hexagonal BiSc2Te (P-6m2), (10-12) surface by r2SCAN+rVV10 => surface energy 0.96 J/m2
orthorhombic TaRbTeO6 (Imma) by HSE => computed band gap 4.11 eV
orthorhombic HfGe2 (Fddd) by r²SCAN => shear modulus 88 GPa, Young's modulus 214 GPa
V3(BO3)2 (Pnnm) by r2SCAN+U => shear modulus 67 GPa, Young's modulus 175 GPa
tetragonal GeTe2 (I-42d) by r2SCAN+rVV10 => lattice thermal conductivity along a at 300 K by the Boltzmann equation in r2SCAN 1.04 W/(m K), lattice thermal conductivity along b at 300 K by the Boltzmann equation in r2SCAN 1.04 W/(m K), lattice thermal conductivity along c at 300 K by the Boltzmann equation in r2SCAN 1.77 W/(m K), free path beyond which half of the heat is carried at 300 K by the Boltzmann equation in r2SCAN 15.3 nm, mean lattice thermal conductivity with one isotope of each element at 300 K by the Boltzmann equation in r2SCAN 1.31 W/(m K), share of the heat-carrying phonons' scattering that is by four-phonon collisions at 300 K by the Boltzmann equation in r2SCAN 13.4 %
Pr2Co2Al (C2/c) by r²SCAN (remark: 4f moments left out) => largest atomic moment 1.25 μB, magnetisation 0.00 T, size of the spin polarisation at Fermi level 0.00 %, lead of parallel spins over the best other order -24 meV per magnetic atom
monoclinic ZnGeAsP (Cc) by r2SCANh => electronic permittivity 10.76, lowest optical vibration at Γ 87 cm⁻¹, highest vibration at Γ, with the longitudinal shift 395 cm⁻¹
tetragonal CuBaPH (P4/nmm) by r2SCAN+rVV10 => width of the clear window above the lowest plasmon 0.42 eV, width of the hyperbolic range of photon energy 1.11 eV, chroma C* 4, lightness L* 58, redness a* -3, yellowness b* 3
Li5MgHf18N24 (Cmmm) by r²SCAN => formation energy -1.82 eV/atom
rhombohedral WBO3 (R-3c), temperature: 300, grain: 20 by Boltzmann equation in r2SCAN+U (remark: without scattering by spins) => mean lattice thermal conductivity at 300 K by the Boltzmann equation in r2SCAN+U 35.24 W/(m K), lattice thermal conductivity in its worst direction at 300 K by the Boltzmann equation in r2SCAN+U 33.54 W/(m K), ratio of the best direction's lattice thermal conductivity to the worst's at 300 K by the Boltzmann equation in r2SCAN+U 1.08, mean lattice thermal conductivity in r2SCAN+U at 300 K in grains of 20 nm 8.1 W/(m K)
B-V2O5 (C2/c) by r2SCAN+U => net magnetic moment 0.00 μB/atom
Li4ZnGa2 (R-3m) by r²SCAN => shear modulus 37 GPa, Young's modulus 86 GPa
tetragonal ordered Mg0.4Cd0.6Se (I-4m2) by G0W0@r2SCAN => computed band gap by G0W0 to which the spectrum is moved 2.68 eV, computed band gap by G0W0 2.68 eV
tetragonal AlGaHgGeAs4 (I-4) by r²SCAN => shear modulus 39 GPa, Young's modulus 97 GPa
BaCa2Cd4Zn2P6 (C2/m) by r2SCAN, over all directions => mean electron effective mass 0.25 m_e
Nb6SiSb (F4132) by isotropic Eliashberg theory in r2SCAN => superconducting temperature by isotropic Eliashberg theory 8.4 K